1. trigonal Ge3C (space group P3m1, No. 156), -0.8% biaxial strain in the (10-10) plane: r2SCAN+rVV10 V/N 16.9 Å^3/atom
2. orthorhombic Ga2NSb (space group Pmc21, No. 26): HISS V/N 18.3 Å^3/atom
3. orthorhombic LuAgCuZn3 (space group Amm2, No. 38): r2SCAN+D4 V/N 16.2 Å^3/atom
4. tetragonal RbNa2SbO4 (space group I-42m, No. 121): r2SCAN meta-GGA V/N 17.0 Å^3/atom